Calculated properties

Calculations on MnAl$_{2}$TiO$_{6}$ in R3 ((0001) plane strained biaxially by +1%) with DFT-PBEsol (remark: not the ground state) yield a net spin moment of 0.50 Bohr magnetons per atom.

Calculations on C4Se6 in P21/c with rVV10 (remark: without LO-TO splitting) yield a maximum zone-center phonon frequency (no LO-TO splitting) of 1409 cm^-1.